Within RPBE-D3//r2SCAN+rVV10, SnCl2 adsorbed on α-cristobalite SiO2(101) with 4.9 single silanols per nm² (coverage 0.61 per nm², intact) (remark: the same calculation in r2SCAN+rVV10 missed its lab check) is found to have an Ead (negative values indicate attraction to the surface) of -0.83 eV.
Within RPBE-D3//r2SCAN+rVV10, NiCp2 adsorbed on Si(100)-(2×1), with one OH and one H on each dimer, and every OH on the same side of the row (coverage 0.85 per nm², intact) (remark: not checked against measurements; at best metastable, as a reacted form is lower in r2SCAN+rVV10) is found to have an Ead (negative values indicate attraction to the surface) of -0.53 eV.
Within RPBE-D3//r2SCAN+rVV10, ZnEt2 adsorbed on hydroxylated monoclinic HfO2(001), with 7.6 bridging OH per nm² (coverage 0.95 per nm², intact) (remark: not checked against measurements) is found to have an Ead (negative values indicate attraction to the surface) of -0.91 eV.
SiF2 adsorbed on the amorphous Al2O3 surface carrying 7.2 OH per square nanometre (coverage 0.90 per nm², intact) was studied in RPBE-D3//r2SCAN+rVV10 (remark: not checked against measurements; one small patch, and a learned potential made the glass; the surface is metastable, as it has a lower form; a bond of the surface opens), where its Ead (negative values indicate attraction to the surface) equals -1.40 eV.